DFT results

Crystal	Case	Method	Remark	Result
hydroxylated rutile SnO2(110), with 4.7 terminal OH and 4.7 bridging OH per nm²	reaction O-H* + SiMe3(NMe2) → O-SiMe3* + HNMe2 (SiMe3(NMe2) = (dimethylamino)trimethylsilane), lateral cell area: 1.29 nm²	r2SCAN+rVV10	not checked against measurements; sensitive to the slab's thickness	reaction energy from the separated reactants to the adsorbed products -0.79 eV; net reaction energy with reactants and products at infinite separation -0.29 eV; ΔE, separated reactants → separated products, annealed surface -0.80 eV; by-product desorption energy 0.50 eV
MoBr* + H* → Mo* + HBr* on Mo(321)	-	optB88-vdW//rev-vdW-DF2	this method puts whole depositions too far uphill	Δ_rE for separately adsorbed species 2.73 eV
hydrogenated amorphous SiCN with 39 atomic percent hydrogen (simulated as Si36N22C28H54)	reaction Si-N + HCl → Si-Cl + H-N of one molecule with one Si-N bond, attack at Si bearing 1 N and 3 C, one 1.77 Å bond chosen as representative, leaving N attached to 3 Si with its other bonds 113° and 119° from it	r2SCAN+rVV10	this method missed its lab check on reaction energies; the glass is a bond-switching model	ΔE_r with respect to the isolated gas molecule and the empty glass host (exothermic if < 0) 0.71 eV
CH3OH(a) → CH2OH(a) + H(a) on the Si-terminated (112) face of the tetragonal polymorph of WSi2	-	RPBE//rev-vdW-DF2	not checked against measurements	Δ_rE for separately adsorbed species -0.51 eV
dissociation of adsorbed CHC into adsorbed C2 and H on the Al/Sc-terminated Al3Sc(111) surface	-	RPBE//rev-vdW-DF2	not checked against measurements; the surface itself rearranges	Δ_rE for separately adsorbed species -0.07 eV
cleavage of fluorine from surface-bound SiCl2F2, with SiCl2F and F both staying adsorbed, on C54-TiSi2(111) terminated by silicon	-	optB88-vdW//rev-vdW-DF2	not checked against measurements	Δ_rE for separately adsorbed species -0.24 eV
reaction IrO(cod)* → Ir(cod)* + O* on Ir(111)	cod: 1,5-cyclooctadiene	optB88-vdW//rev-vdW-DF2	this method puts whole depositions too far uphill	Δ_rE for separately adsorbed species -0.27 eV
vitreous SiO2	reaction Si-O + HCl → Si-Cl + H-O of one molecule with one Si-O bond, scissile bond of 1.63 Å chosen to give a low-energy product, attacked Si center 4-fold coordinated by O, departing O 2-fold by Si with a bond angle of 143°	r2SCAN+rVV10	this method missed its lab check on reaction energies; a learned potential made the glass	ΔE_r with respect to the isolated gas molecule and the empty glass host (exothermic if < 0) -0.41 eV
hydrogenated amorphous Si network (H12Si108) in which 10% of the atoms are H	reaction Si-H + HF → Si-F + H2 of one molecule with one Si-H bond, lowest of all such bonds tested	PBE0-D3(BJ) on r2SCAN+rVV10 geometries	the same calculation in r2SCAN+rVV10 missed its lab check on reaction energies; a learned potential made the glass; some cells of the glass have a lower form	ΔE_r (free gas + empty glass → reacted glass + free gaseous byproduct, < 0 if favorable) -0.94 eV
dissociation of adsorbed CH2CCHC into adsorbed CH2CCC and H on the Co/Si-terminated CoSi(100) surface	-	optB88-vdW//rev-vdW-DF2	not checked against measurements	Δ_rE for separately adsorbed species 0.70 eV
bare tetragonal SrTiO3(001), TiO2-ended	etch step HBr(g) → Br (on 1 Ti) + H (on 1 O) (HBr splitting its H-Br bond, starting over Ti and O), 1.21 nm² cell	HSE06-D3(BJ)//r2SCAN+rVV10	not checked against measurements	reaction energy relative to the separated reactants -2.08 eV
reaction Al(acac)Cl* → Al(acac)* + Cl* on Al-terminated RuAl(100)	acac: acetylacetonate	rev-vdW-DF2	this method puts whole depositions too far uphill	Δ_rE for separately adsorbed species 0.56 eV
vitreous MgAl2O4	reaction Mg-O + H2O → Mg-OH + H-O of one molecule with one Mg-O bond, average of 3 typical bonds	PBE0-D3(BJ) on r2SCAN+rVV10 geometries	the same calculation in r2SCAN+rVV10 missed its lab check on reaction energies; a learned potential made the glass; the search is unsure in glasses with a metal; at some sites the attacked bond doesn't fully break	ΔE_r with respect to the isolated gas molecule and the empty glass host (exothermic if < 0) 0.51 eV
the reaction MoF6* → MoF5* + F* on Si-terminated tetragonal MoSi2(112) precovered with 9.7 F per nm²	1.24 nm² cell	rev-vdW-DF2	this method puts whole depositions too far uphill; the surface itself rearranges; the layer rearranges into a higher form than its reference, and a lower one may exist; an adsorbed state may be short-lived; it may split as it lands; may include a further rebuilding of the surface	Δ_rE for separately adsorbed species 0.14 eV
surface reaction NCCN_ads → CCN_ads + N_ads on single-crystal Ru(10-15)	-	r2SCAN+rVV10//rev-vdW-DF2	not checked against measurements	Δ_rE for separately adsorbed species -1.34 eV
the reaction SiFCH3* → SiCH3* + F* on Si-terminated MnP-type RhSi(011) (axes b < a < c)	-	r2SCAN+rVV10//rev-vdW-DF2	not checked against measurements	Δ_rE for separately adsorbed species 0.02 eV
surface step N2H4* + I* → NH2NH* + HI* on the N/Ti-terminated (100) face of TiN	-	r2SCAN+rVV10//rev-vdW-DF2	not checked against measurements	Δ_rE for separately adsorbed species 1.78 eV
Si32P4O74 model of phosphosilicate glass with one phosphorus atom per eight silicon atoms	reaction Si-O + HCl → Si-Cl + H-O of one molecule with one Si-O bond, for one representative 1.62 Å Si–O bond, attacked Si coordinated by 4 O, leaving O by 2 Si, Si–O–Si angle 141°	rev-vdW-DF2 on r2SCAN+rVV10 geometries	the same calculation in r2SCAN+rVV10 missed its lab check on reaction energies; the glass is a bond-switching model; other bonds change too	ΔE_r with respect to the isolated gas molecule and the empty glass host (exothermic if < 0) 0.99 eV
(2×1)-reconstructed Si(100) carrying one Cl on every dimer atom	etch step (*Ge)SiCl3 + Cl2(g) → *GeCl + SiCl4(g) (Cl2 breaking the last Si-Ge back bond; once the site has reacted with 2 Cl2; Ge in place of two of the site's Si neighbours), lateral cell area of 1.18 nm²	ωB97M-V//r2SCAN+rVV10	not checked against measurements; includes the strain of a crowded layer	reaction energy ΔE = E(separated products) − E(separated reactants) -3.82 eV
the reaction TiCpCl2* + AlH(CH3)2Cl* → Ti(CH3)CpCl2* + AlH(CH3)Cl* on Al-terminated Al3Ti(110)	-	r2SCAN+rVV10//rev-vdW-DF2	this method puts whole depositions too far uphill; may include the slab's own magnetism	Δ_rE for separately adsorbed species 0.83 eV
HCO* → CH* + O* on Rh(111) precovered with 4.0 CHC/nm²	simulation cell of 1.01 nm² in the surface plane	rev-vdW-DF2	not checked against measurements; the surface itself rearranges; the layer rearranges into a lower form than its reference	Δ_rE for separately adsorbed species -0.21 eV
CN* dissociation to C* and N* on TaSi2(10-12) terminated by Si	-	r2SCAN+rVV10//rev-vdW-DF2	not checked against measurements; the surface itself rearranges	Δ_rE for separately adsorbed species -0.53 eV
CH3CCH* → CH3C* + CH* on Si-terminated Mo3Si(110)	-	rev-vdW-DF2	not checked against measurements	Δ_rE for separately adsorbed species 0.47 eV
amorphous SiBCN with 8 at.% H (Si28B24N54C8H10 model)	reaction B-N + H2O → B-OH + H-N of one molecule with one B-N bond, a single bond of length 1.45 Å selected for low TS energy, target B bound to 3 N, departing N bound to 1 H plus 2 B at 104° and 118° from the bond	PBE0-D3(BJ) on r2SCAN+rVV10 geometries	the same calculation in r2SCAN+rVV10 missed its lab check on reaction energies; the glass is a bond-switching model; this glass's gap and easiest reactions may be those of defects; the attacked bond doesn't fully break	ΔE_r with respect to the isolated gas molecule and the empty glass host (exothermic if < 0) -2.20 eV
the reaction Al(C2H5)3Br* → Al(C2H5)3* + Br* on Al-terminated γ-TiAl(110)	-	RPBE//rev-vdW-DF2	this method puts whole depositions too far uphill	Δ_rE for separately adsorbed species 0.24 eV
Ta(CH3)2Cl2* + CH3* formation from Ta(CH3)3Cl2* on the (10-11) plane of ε-TaN with a terminating N layer	-	RPBE//rev-vdW-DF2	this method puts whole depositions too far uphill	Δ_rE for separately adsorbed species -1.01 eV
step in which adsorbed Ta(CH3)3Cl2 and adsorbed Al(CH3)3 react to give adsorbed Al(CH3)3Cl and adsorbed Ta(CH3)3Cl on Al-terminated Al3Ta(110)	-	RPBE//rev-vdW-DF2	this method puts whole depositions too far uphill; an adsorbed state has a lower form, perhaps behind a barrier	Δ_rE for separately adsorbed species -0.89 eV
amorphous Al2O3 with 7.2 OH per nm²	reaction O-H* + MoO2Cl2 → O-MoO2Cl* + HCl at a full inhibitor layer of iodoethane (bound by EtI + H* → C2H5* + HI; 4.5 per nm²), 1.11 nm² cell	r2SCAN+rVV10	not checked against measurements; one patch of a glass that a learned potential made; the separated products may be too high; the slab has a lower form	net reaction energy with reactants and products at infinite separation -0.45 eV
bare Pt(111) surface	reaction Hf(NMe2)4 → Hf(NMe2)3* + NMe2* (Hf(NMe2)4 = tetrakis(dimethylamido)hafnium) at a full inhibitor layer of acetylacetone (enol) (bound by Hacac → C5H7O2* + ½ H2; 2.4 per nm²), lateral cell area: 1.67 nm²	rev-vdW-DF2//r2SCAN+rVV10	not checked against measurements; other bonds change too; the inhibitors move aside, over an unknown barrier	reaction energy from the separated reactants to the adsorbed products -0.03 eV
amorphous TiO2 surface with an OH density of 4.1 nm⁻²	reaction [C6H6N]* + TiCl4 → Cl* + [C6H6N]TiCl3 at a full inhibitor layer of aniline (bound by aniline + OH* → C6H6N* + H2O; 2.7 per nm²), lateral cell area: 1.46 nm²	r2SCAN+rVV10	not checked against measurements; in the adsorbed product the ligand only bridges to the surface; one patch of a glass that a learned potential made	reaction energy from the separated reactants to the adsorbed products -1.18 eV
hydroxylated monoclinic ZrO2 (-111) surface with a bridging OH density of 4.5 nm⁻²	reaction O-H* + MoO2Cl2 → O-MoO2Cl* + HCl at a full inhibitor layer of butanal (bound by butanal + H* → C4H9O*; 3.0 per nm²), lateral cell area: 1.33 nm²	ωB97M-V//r2SCAN+rVV10	not checked against measurements; other bonds change too	net reaction energy with reactants and products at infinite separation -0.98 eV
the reaction CH* → C* + H* on W(110)	-	optB88-vdW//rev-vdW-DF2	not checked against measurements	Δ_rE for separately adsorbed species 0.17 eV